Simulation summary

compound; system; method; remark; result
clean Ge(100)-p(2×2) with buckled dimers; "Si atom (in Cl3Si; bonded to 3 Cl, and to Ge of the surface) of the adsorbed product of the step SiCl3* → SiCl2* + Cl* (earlier: Si2Cl6 dissociates at its bond to SiCl3; SiCl3 = trichlorosilyl), adsorbed at a surface density of 0.78 × 10¹⁴ per cm²"; r2SCAN on r2SCAN+rVV10 geometries; the product may have lower forms; "Bader charge of Si (ground state) 2.16 e; Bader charge of Si (with the core hole, counting its charge) 1.53 e; adsorbate's gain of Bader electrons with the core hole (which overstates the charge transfer) 0.61"
amorphous indium-zinc oxide (1:5 In:Zn); "O atom (bonded to 1 In and 3 Zn; 2.69 Å from the defect) at an O vacancy (charge 0; the missing O was bonded to 1 In and 3 Zn; nearest metals Zn at 1.6 Å, Zn at 2.1 Å, Zn at 2.3 Å, In at 2.6 Å and Zn at 3.3 Å)"; r²SCAN; "not checked against measurements; a learned potential made the glass; with the core hole its sign may differ"; "initial-state O 1s binding-energy shift (relative to its element's mean in the defect-free film) 0.13 eV; initial-state O 1s binding-energy shift (relative to the same atom without the defect) 0.38 eV"
4H-SiC; vacancy-B pair (V_C–B_C), C(k) and C(k) sites, total magnetization 0 μ_B (q = +1) and 1 μ_B (q = 0); HISS + one-dimensional multiphonon theory with HSE06 coupling; "the carrier changes its orbital on the way; such values missed their lab check badly, and real capture can be far faster"; direct multiphonon capture cross-section at 300 K (hole capture at charge 0) 5.3e-22 cm²
Si(CH3)3 + SiCl4 abstraction channel of the gas-phase SiCl(CH3)3 + SiCl3 reaction; -; PW6B95-D3(BJ)//ωB97X-D3(BJ); -; reaction enthalpy at 298 K 40.0 kJ/mol
gas-phase reaction Cr(CO)5(NH3) → Cr(CO)4(NH3) + CO; -; a collision-limit estimate on CCSD(T)//PBE0-D3(BJ); "not checked against measurements; the program warned about an electronic state"; "log10 of an upper bound on the high-pressure rate constant in s⁻¹ (200 °C) 2.4; log10 of an upper bound on the high-pressure rate constant in s⁻¹ (300 °C) 5.2; log10 of an upper bound on the high-pressure rate constant in s⁻¹ (400 °C) 7.2"
elementary step IrO(hfac)* → hfac* + IrO* over Ir(100); hfac: hexafluoroacetylacetonate; harmonic transition-state theory on RPBE//rev-vdW-DF2; the saddle is mainly another motion than the bond's breaking; "log10 of the forward rate constant in s⁻¹ (200 °C) 9.8; log10 of the forward rate constant in s⁻¹ (300 °C) 10.4; log10 of the forward rate constant in s⁻¹ (400 °C) 10.8; log10 of the backward rate constant in s⁻¹ (300 °C, per site at unit coverages) -2.9"
hydroxylated (001)-oriented monoclinic ZrO2 surface with 7.5 × 10¹⁴ bridging OH/cm²; band of the O-H stretch of OH bonded to two Zr (4 modes per cell), A_cell = 1.1 nm²; GGA-PBEsol; not checked against measurements; infrared intensity (per cell, field normal to the surface) 40 km/mol
O2 adsorbed on Ru(0001) precovered with 5.9 CO per nm²; 1.02 nm² cell; rev-vdW-DF2; "this method missed its lab check on clean surfaces; an adsorbed state may be short-lived"; adsorption energy (negative if bound) -2.25 eV
amorphous InGaZnO_x (In/Ga/Zn molar ratio 3/2/1); In atom (bonded to 5 O at 2.11 to 2.17 Å), defect-free quenched configuration #8; r2SCAN with semicore states; "such values missed their lab check, which had only other elements; a learned potential made the glass"; quadrupole coupling C_Q of ¹¹⁵In 245 MHz
initially bare cubic TaN(100), then modified (N replaced by 3 Cl: 5.2 per nm²); recoil ejection of Cl from the surface, primary knock-on atom Cl in the topmost position, 4 Cl–Ta bonds to the slab, directed along the normal toward vacuum, 0.77 nm² cell, 0 K; RPBE on r2SCAN geometries; not checked against measurements; frozen-atom removal energy (to take neutral Cl far away with every atom frozen) 4.25 eV
a-GeSe; reaction Ge-Ge + HF → Ge-F + H-Ge of one molecule with one Ge-Ge bond, at one 2.5 Å bond picked for a low product, with the attacked Ge bonded to 3 Se and 1 Ge, and the leaving Ge to 4 Ge at angles of 82°, 107° and 112° to the bond; r2SCAN on r2SCAN+rVV10 geometries; "the same calculation in r2SCAN+rVV10 missed its lab check on reaction energies; a learned potential made the glass"; reaction energy (from the free gas and the empty glass, negative if favourable) -0.07 eV
a-In-Ga-Zn-O (In:Ga:Zn = 4:1:1) containing an H_i defect; independent structural model 6 with 174 atoms; r2SCAN + transition-state theory; "a learned potential made the glass; not checked against measurements"; "ratio of the proton's diffusivity to the deuteron's (at 100 °C) 1.5; ratio of the proton's diffusivity to the deuteron's (at 200 °C) 1.4; ratio of the proton's diffusivity to the deuteron's (at 300 °C) 1.4"
amorphous InGaZnO_x (In/Ga/Zn molar ratio 1/4/1); Ga atom (bonded to 4 O at 1.83 to 1.88 Å), defect-free quenched configuration #8; r2SCAN with semicore states; "such values missed their lab check; a learned potential made the glass"; quadrupole coupling C_Q of ⁷¹Ga -18.5 MHz
proton dissociation step [Bi(C2HO4)(H2O)6]^2+ <=> [Bi(C2O4)(H2O)6]^+ + H^+ in water; ligand, in any protonation state: oxalate; ωB97M-V/C-PCM//B3LYP-D4 with no outer waters and a literature proton hydration energy; the same calculation in ωB97M-V/SMD missed its lab check; pKa at 25 °C -8.7
B-Nb2O5; Ir-for-Nb substitution (Ir_Nb); DD-RSH-CAM; -; "highest stable charge 3 e; lowest stable charge -2 e"
GaN; Nb-for-Ga substitution (Nb_Ga), charge +1, spin 1/2, about C1 symmetry, nucleus: N with 3 Ga at 1.97 to 1.98 Å and 1 Nb at 2.05 Å, 2.05 Å from the atom with the most spin; r2SCAN on HSE06 geometries; -; "quadrupole coupling eQVzz/h of ¹⁴N -1.00 MHz; net spin on the atom (in its Voronoi cell) 0.043 electrons"